{"compound": "tetragonal AgAuSn4", "space_group": "P4/mmm", "method": "HSE06", "enthalpy of formation [eV atom⁻¹]": 0.03}
{"compound": "rhombohedral B4PAs2Sb", "space_group": "R3m", "method": "r2SCAN", "enthalpy of formation [eV atom⁻¹]": -0.01}
{"compound": "cubic IrNi3", "space_group": "Pm-3m", "method": "AM05", "enthalpy of formation [eV atom⁻¹]": 0.05}
{"compound": "monoclinic YAgSe2", "space_group": "C2/m", "method": "MACE-MPA-0 (machine-learned potential)", "enthalpy of formation [eV atom⁻¹]": -1.23}
{"compound": "Nb4MoC2N3", "space_group": "P-6m2", "method": "r²SCAN+SOC", "enthalpy of formation [eV atom⁻¹]": -0.91}
{"compound": "InAlBi2", "space_group": "Pmmn", "method": "optB86b-vdW", "remark": "doubtful: it includes the strain energy of another functional's geometry", "enthalpy of formation [eV atom⁻¹]": 0.08}
{"compound": "WOCl4", "space_group": "I4", "method": "vdW-DF-cx", "enthalpy of formation [eV atom⁻¹]": -1.58, "experiment": "formation enthalpy = -671 kJ/mol (298 K)"}
{"compound": "trigonal V2SiMoC4", "space_group": "P3m1", "method": "PET-OMat-S (machine-learned potential)", "enthalpy of formation [eV atom⁻¹]": 0.16}
{"compound": "In4GaSb3Te3", "space_group": "Pmm2", "method": "LAK", "remark": "doubtful: it includes the strain energy of another functional's geometry", "enthalpy of formation [eV atom⁻¹]": -0.37}
{"compound": "rhombohedral In2Ga2AlSb5", "space_group": "R3m", "method": "AM05", "enthalpy of formation [eV atom⁻¹]": -0.09}
{"compound": "tetragonal CdTaN2", "space_group": "P4/mmm", "method": "HSE06", "remark": "doubtful: it includes the strain energy of another functional's geometry", "enthalpy of formation [eV atom⁻¹]": 0.01}
{"compound": "Ca2Pd3Sb", "space_group": "R-3m", "method": "PBEsol", "enthalpy of formation [eV atom⁻¹]": -0.80}
{"compound": "MgPd2O3", "space_group": "Immm", "method": "optPBE-vdW", "remark": "doubtful: it includes the strain energy of another functional's geometry", "enthalpy of formation [eV atom⁻¹]": -1.07}
{"compound": "tetragonal CsLiCdTe2", "space_group": "I-4m2", "method": "WC", "remark": "doubtful: it includes the strain energy of another functional's geometry", "enthalpy of formation [eV atom⁻¹]": -0.88}
{"compound": "hexagonal RbYTe2", "space_group": "P6_3/mmc", "method": "r2SCAN", "enthalpy of formation [eV atom⁻¹]": -1.67}
{"compound": "tetragonal Pb2MgS2Se", "space_group": "I4/mmm", "method": "r2SCAN", "enthalpy of formation [eV atom⁻¹]": -0.92}
{"compound": "cubic Ca3AsBr3", "space_group": "Pm-3m", "method": "PET-MAD-S 1.6 (machine-learned potential)", "enthalpy of formation [eV atom⁻¹]": -2.13}
{"compound": "monoclinic BiSbTe5", "space_group": "Cm", "method": "r²SCAN+D3(BJ)", "enthalpy of formation [eV atom⁻¹]": -0.02}
{"compound": "Nb2MoZn", "space_group": "P4/mmm", "method": "r2SCAN", "enthalpy of formation [eV atom⁻¹]": -0.09}
{"compound": "HfTiPdCu", "space_group": "P4mm", "method": "HSE06", "remark": "doubtful: it includes the strain energy of another functional's geometry", "enthalpy of formation [eV atom⁻¹]": -0.42}
{"compound": "rhombohedral SrGeBr", "space_group": "R-3m", "method": "PBEsol", "remark": "doubtful: it relaxed to a cell whose proportions differ from the given one's by over 8%", "enthalpy of formation [eV atom⁻¹]": -1.36}
{"compound": "monoclinic Li2Ga2S3Se", "space_group": "C2", "method": "PET-OMat-S+D3(BJ) (machine-learned potential)", "enthalpy of formation [eV atom⁻¹]": -1.08}
{"compound": "W2RhAl", "space_group": "I4/mmm", "method": "PBEsol", "enthalpy of formation [eV atom⁻¹]": -0.19}
{"compound": "rhombohedral tin(IV) nitride", "space_group": "R-3m", "method": "WC", "enthalpy of formation [eV atom⁻¹]": 0.23}